1. a-Ga-Zn-O (cation ratio Ga:Zn = 1:5), O atom (of those within 4 Å) whose 1s level changes most at an O vacancy holding one H (charge +1): r2SCAN ΔSCF (remark: not checked against measurements; a learned potential made the glass; some sites include a lasting rearrangement of the glass) scatter (1σ) of the core-level O 1s binding-energy shift (over 6 sites) 0.56 eV
2. amorphous In-Zn oxide (In:Zn = 1:3), hydroxyl's O at interstitial H (charge -1; with two electrons trapped on metals): LAK ΔSCF on r2SCAN geometries (remark: a learned potential made the glass; most sites may ionize in a larger cell; some sites include a lasting rearrangement of the glass; most sites are probably less stable than at charge +1) scatter (1σ) of the core-level O 1s binding-energy shift (over 16 sites) 0.51 eV
3. amorphous In-Ga-Zn oxide (In:Ga:Zn = 2:1:2), O atom (of those within 4 Å) whose 1s level changes most at an O vacancy holding one H (charge +1): LAK ΔSCF on r2SCAN geometries (remark: not checked against measurements; a learned potential made the glass; some sites include a lasting rearrangement of the glass) scatter (1σ) of the core-level O 1s binding-energy shift (over 12 sites) 0.36 eV
4. amorphous InGaZnO_x (In/Ga/Zn molar ratio 1/1/2), O atom (of those within 4 Å) whose 1s level changes most at an O vacancy holding one H (charge -1; with two electrons trapped on metals): r2SCAN ΔSCF (remark: not checked against measurements; a learned potential made the glass; most sites may ionize in a larger cell; most sites include a lasting rearrangement of the glass; most sites are probably less stable than at charge +1) scatter (1σ) of the core-level O 1s binding-energy shift (over 13 sites) 0.64 eV
5. amorphous InGaZnO_x (In/Ga/Zn molar ratio 1/1/4), O atom (of those within 4 Å) whose 1s level changes most at an O vacancy (charge +2): HSE06 ΔSCF on r2SCAN geometries (remark: not checked against measurements; a learned potential made the glass; some sites include a lasting rearrangement of the glass) scatter (1σ) of the core-level O 1s binding-energy shift (over 16 sites) 0.47 eV
6. amorphous InGaZnO4 of low density (5.24 g/cm³), O atom (of those within 4 Å) whose 1s level changes most at interstitial H (charge -1): HSE06 ΔSCF on r2SCAN geometries (remark: not checked against measurements; a learned potential made the glass; some sites aren't minima in HSE06; some sites include a lasting rearrangement of the glass; most sites probably have a lower form) scatter (1σ) of the core-level O 1s binding-energy shift (over 32 sites) 0.46 eV
7. a-In-Ga-O (cation ratio In:Ga = 2:1), hydroxyl's O at interstitial H (charge +1): r2SCAN ΔSCF (remark: a learned potential made the glass; some sites include a lasting rearrangement of the glass) scatter (1σ) of the core-level O 1s binding-energy shift (over 8 sites) 0.34 eV
8. a-Ga-Zn-O (cation ratio Ga:Zn = 1:1), O atom (of those within 4 Å) whose 1s level changes most at an O vacancy holding one H (charge -1; with two electrons trapped on metals): HSE06 ΔSCF on r2SCAN geometries (remark: not checked against measurements; a learned potential made the glass; most sites are probably less stable than at charge +1) scatter (1σ) of the core-level O 1s binding-energy shift (over 6 sites) 0.63 eV
9. amorphous In-Ga oxide (In:Ga = 1:1), O atom (of those within 4 Å) whose 1s level changes most at an O vacancy holding one H (charge -1; with two electrons trapped on metals): r2SCAN ΔSCF (remark: not checked against measurements; a learned potential made the glass; some sites may ionize in a larger cell; most sites are probably less stable than at charge +1) scatter (1σ) of the core-level O 1s binding-energy shift (over 10 sites) 0.27 eV
10. amorphous In-Ga-Zn oxide (In:Ga:Zn = 4:1:1), O atom (of those within 4 Å) whose 1s level changes most at an O vacancy holding one H (charge +1): HSE06 ΔSCF on r2SCAN geometries (remark: not checked against measurements; a learned potential made the glass; some sites include a lasting rearrangement of the glass) scatter (1σ) of the core-level O 1s binding-energy shift (over 12 sites) 0.32 eV
11. amorphous InGaZnO_x (In/Ga/Zn molar ratio 2/3/1), hydroxyl's O at interstitial H (charge -1; with two electrons trapped on metals): HSE06 ΔSCF on r2SCAN geometries (remark: a learned potential made the glass; some sites may ionize in a larger cell; some sites include a lasting rearrangement of the glass; most sites are probably less stable than at charge +1) scatter (1σ) of the core-level O 1s binding-energy shift (over 8 sites) 0.39 eV
12. a-Ga-Zn-O (cation ratio Ga:Zn = 2:1), O atom (of those within 4 Å) whose 1s level changes most at interstitial H (charge -1): HSE06 ΔSCF on r2SCAN geometries (remark: not checked against measurements; a learned potential made the glass; most sites include a lasting rearrangement of the glass; most sites probably have a lower form) scatter (1σ) of the core-level O 1s binding-energy shift (over 6 sites) 0.62 eV
13. amorphous In-Ga-Zn oxide (In:Ga:Zn = 2:1:1), O atom (of those within 4 Å) whose 1s level changes most at an O vacancy holding one H (charge +1): LAK ΔSCF on r2SCAN geometries (remark: not checked against measurements; a learned potential made the glass; some sites include a lasting rearrangement of the glass) scatter (1σ) of the core-level O 1s binding-energy shift (over 20 sites) 0.37 eV
14. amorphous In-Ga-Zn oxide (In:Ga:Zn = 10:1:1), hydroxyl's O at interstitial H (charge -1; with two electrons trapped on metals): HSE06 ΔSCF on r2SCAN geometries (remark: a learned potential made the glass; most sites may ionize in a larger cell; some sites aren't minima in HSE06; most sites include a lasting rearrangement of the glass; most sites are probably less stable than at charge +1) scatter (1σ) of the core-level O 1s binding-energy shift (over 17 sites) 0.50 eV
15. amorphous InGaZnO_x (In/Ga/Zn molar ratio 4/2/3), O atom (of those within 4 Å) whose 1s level changes most at an O vacancy holding one H (charge +1): HSE06 ΔSCF on r2SCAN geometries (remark: not checked against measurements; a learned potential made the glass; some sites include a lasting rearrangement of the glass) scatter (1σ) of the core-level O 1s binding-energy shift (over 18 sites) 0.36 eV
16. amorphous Ga-Zn oxide (Ga:Zn = 5:1), O atom (of those within 4 Å) whose 1s level changes most at an O vacancy holding one H (charge -1; with two electrons trapped on metals): HSE06 ΔSCF on r2SCAN geometries (remark: not checked against measurements; a learned potential made the glass; most sites are probably less stable than at charge +1) scatter (1σ) of the core-level O 1s binding-energy shift (over 6 sites) 0.57 eV